Crystal	Space group	Functional	Result
SrAgAl4	Cmcm	r2SCAN meta-GGA	real part of the dielectric constant at a wavelength of 633 nm -14; imaginary permittivity ε″ at 633 nm 32
Nb5MoSb2	P-4m2, #115	r2SCAN meta-GGA	average Bader charge of Nb 0.47 e; average Bader charge of Mo -0.27 e; average Bader charge of Sb -1.04 e